Computed values

compound, space group, functional, remark, energy of formation [eV/atom], experiment
TlRbGe₂Cl₆, No. 146, HSE06, -, -1.17, -
Sc2O2S, P-3m1, TM, -, -3.16, "Sc2O2S (hexagonal, P63/mmc): formation enthalpy = -1828 kJ/mol, or -3.789 eV/atom (298 K)"
CdLiP, No. 186, PBEsol, -, -0.41, -
SnGa₂I₆, No. 146, SevenNet-0+D3(BJ) (machine-learned potential), -, -0.81, -
Ga₂Cu₄Ti₃, No. 189, vdW-DF3-opt1, -, -0.26, -
Zn₂Hg₂CaS₅, No. 160, AM05, doubtful: it includes the strain energy of another functional's geometry, -0.66, -
NaInSe2, P-6m2, PBEsol, -, -0.51, -
ordered Ga₀.₂₅In₀.₇₅As₀.₅P₀.₂₅Sb₀.₂₅, No. 8, LDA, -, -0.17, -
La2Zn2AsP, C2/m, r2SCAN+SOC, doubtful: it includes the strain energy of another functional's geometry, -0.99, -
NiCuLaP₂, No. 119, LDA, -, -0.94, -
AuTi₄AsO₂, No. 187, MACE-MPA-0 (machine-learned potential), doubtful: it relaxed to a cell whose proportions differ from the given one's by over 8%, -1.51, -
Pb₃SrSe₄, No. 65, PBEsol, -, -0.91, -
AgRhS2, R-3m, LDA, doubtful: it includes the strain energy of another functional's geometry, -0.43, -
W₃Ta₂N₅, No. 187, PBEsol, -, -0.68, -
CaCu2SiO4, I-42m, HSE06, doubtful: it relaxed to a cell whose proportions differ from the given one's by over 8%, -1.98, -
Pd2Cu2InSn, I4mm, PET-OMAD-S (machine-learned potential), -, -0.28, -
In₇N₂P₄As, No. 160, OFR2, doubtful: it includes the strain energy of another functional's geometry, -0.12, -
ordered Na₀.₅Li₁.₅SrSe₂, No. 8, r2SCAN+rVV10, -, -1.75, -
AlCu₃, No. 44, PET-OMat-S (machine-learned potential), -, -0.16, AlCu3 (phase not stated): formation enthalpy = -16.8 kcal/mol (298 K)
PdRb₂F₃Cl, No. 38, HSE06, -, -2.12, -
AlGa₅As₂Sb₄, No. 156, PBEsol+D3(BJ), doubtful: it includes the strain energy of another functional's geometry, -0.10, -
ordered LuW₀.₅Mo₀.₅, No. 99, r2SCAN+SOC, -, 0.15, -
ordered LiAlSe₀.₅Te₁.₅, No. 5, PBEsol, -, -0.76, -
PtGeSi, No. 189, vdW-DF3-opt1, -, -0.14, -